Experimentally, SnP (I4mm) has a density of 5.68 g/cm³ (GeP type, tetragonal, high-pressure phase quenched to ambient, powder X-ray diffraction). When the tin phosphide SnP (I4mm) is calculated with r²SCAN, the ρ is 5.54 g/cm³, the energy above the convex hull of competing phases is 43 meV per atom, the cohesive energy is 3.32 eV atom⁻¹ and the density of states at the Fermi level is 0.24 per eV per atom.

We ran r2SCAN+U on NbTiMgCuO₆ (R-3) and found that its ρ is 4.99 g/cm³ and its energy above the convex hull of competing phases is 84 meV per atom.

When Mg₂Cu₂Li₂PH₄Cl₉ (P1) is calculated with r²SCAN, the ρ is 2.42 g/cm³, the energy above the convex hull of competing phases is 27 meV per atom and the cohesive energy is 3.19 eV atom⁻¹.

Measurements on CuInSe2 (I-42d) find a cohesive energy of 3.239 eV per atom (heat of atomization). Measurements on CuInSe2 (tetragonal, I-42d) find a density of 5.78 g/cm³. We ran r2SCAN+rVV10 on CuInSe2 (P2/m) and found that its ρ is 5.82 g/cm³, its energy above the convex hull of competing phases is 85 meV per atom and its cohesive energy is 3.50 eV atom⁻¹.

In experiments on Ca3P2O8 (R-3m), the density is 3.47 g/cm³ (tuite). In experiments on Ca3P2O8 (phase not stated), the cohesive energy is 7278 kJ/mol (298 K, enthalpy of atomisation at 298.15 K). When tuite (Ca₃P₂O₈) is calculated with r²SCAN, the ρ is 3.48 g/cm³, the energy above the convex hull of competing phases is 15 meV per atom and the cohesive energy is 5.87 eV atom⁻¹.

When Bi4Ta3IO16 (P1) is calculated with r2SCAN+rVV10, the ρ is 8.79 g/cm³, the energy above the convex hull of competing phases is 44 meV per atom and the cohesive energy is 5.45 eV atom⁻¹.

In the lab, Nb3Ge (β-W type, Pm-3n) shows a density of 8.47 g/cm³ (X-ray density). When the niobium germanide Nb₃Ge (P4/mmm) is calculated with r²SCAN, the ρ is 8.30 g/cm³, the cohesive energy is 6.12 eV atom⁻¹ and the density of states at the Fermi level is 0.671 per eV per atom.

When the rhenium arsenide ReAs₂ (P6₃/mmc) is calculated with r²SCAN, the ρ is 10.51 g/cm³, the energy above the convex hull of competing phases is 172 meV per atom, the cohesive energy is 4.36 eV atom⁻¹ and the density of states at the Fermi level is 0.73 per eV per atom.

When Be₇CdGe₇SiN₁₆ (P1) is calculated with r2SCANh, the ρ is 5.12 g/cm³.

When ScSCl (Pmmn) is calculated with vdW-DF3-opt2, the ρ is 2.75 g/cm³.

When the lithium holmium copper oxide Li₇Ho₈CuO₁₆ (Pm) is calculated with r²SCAN, the ρ is 7.15 g/cm³.

We ran r²SCAN on the scandium titanium rhenium nitride Sc₃Ti₄ReN₈ (Cm) and found that its ρ is 6.41 g/cm³, its cohesive energy is 6.56 eV atom⁻¹ and its density of states at the Fermi level is 0.24 per eV per atom.

As measured, SiO2 (P42/mnm) has a density of 4.29 g/cm³ (stishovite (rutile structure), 298 K) and a cohesive energy of 1809.7 kJ/mol, or 6.252 eV per atom (stishovite, 298 K, enthalpy of atomisation from thermochemical data). We ran r²SCAN on stishovite (SiO₂) and found that its ρ is 4.27 g/cm³ and its cohesive energy is 6.33 eV atom⁻¹.

We ran r²SCAN on MgPdTeO6 (P321) and found that its ρ is 6.11 g/cm³, its energy above the convex hull of competing phases is 59 meV per atom and its cohesive energy is 4.08 eV atom⁻¹.

We ran r²SCAN on the chromium titanium oxide CrTi₂₃O₄₈ (P1) and found that its ρ is 3.74 g/cm³, its energy above the convex hull of competing phases is 12 meV per atom and its cohesive energy is 6.71 eV atom⁻¹.

We ran r²SCAN on the manganese iron rhodium antimonide Mn₂FeRh₄Sb (Pmmn) and found that its ρ is 9.90 g/cm³, its energy above the convex hull of competing phases is 25 meV per atom, its cohesive energy is 4.86 eV atom⁻¹ and its density of states at the Fermi level is 0.27 per eV per atom.

As measured, SrFe2As2 (I4/mmm) has a density of 6.098 g/cm³ (ThCr2Si2 type, single crystal, 250 K, single-crystal x-ray diffraction). When the strontium iron arsenide SrFe₂As₂ (I4/mmm) is calculated with r²SCAN, the ρ is 5.80 g/cm³, the energy above the convex hull of competing phases is -72 meV per atom, the cohesive energy is 4.02 eV atom⁻¹ and the density of states at the Fermi level is 0.08 per eV per atom.

When Nb2SiSe2 (P63/mmc) is calculated with r²SCAN, the ρ is 6.18 g/cm³, the energy above the convex hull of competing phases is 211 meV per atom, the cohesive energy is 5.21 eV atom⁻¹ and the density of states at the Fermi level is 0.39 per eV per atom.

We ran r²SCAN on the nickel germanide Ni₇Ge₃ (C2/m) and found that its ρ is 9.21 g/cm³, its energy above the convex hull of competing phases is 38 meV per atom, its cohesive energy is 4.64 eV atom⁻¹ and its density of states at the Fermi level is 0.49 per eV per atom.

When Sr5La3Ru4Ta4O24 (P1) is calculated with r²SCAN, the ρ is 7.72 g/cm³, the energy above the convex hull of competing phases is 74 meV per atom, the cohesive energy is 6.49 eV atom⁻¹ and the density of states at the Fermi level is 0.23 per eV per atom.

We ran r²SCAN on Li4CuGaSe4 (P21/m) and found that its ρ is 4.20 g/cm³, its energy above the convex hull of competing phases is 38 meV per atom and its cohesive energy is 3.37 eV atom⁻¹.

We ran r²SCAN on the rubidium titanium tungsten nitride RbTi₂W₃N₆ (P-6m2) and found that its ρ is 10.39 g/cm³, its cohesive energy is 6.03 eV atom⁻¹ and its density of states at the Fermi level is 0.436 per eV per atom.

When the Zr-W-Re compound Zr₄W₃Re₅ (Pm) is calculated with r²SCAN, the ρ is 14.36 g/cm³, the energy above the convex hull of competing phases is -2 meV per atom, the cohesive energy is 7.36 eV atom⁻¹ and the density of states at the Fermi level is 0.72 per eV per atom.

When Ta₇La₇CaSeO₃₂ (P1) is calculated with r2SCANh, the ρ is 7.44 g/cm³ and the energy above the convex hull of competing phases is 45 meV per atom.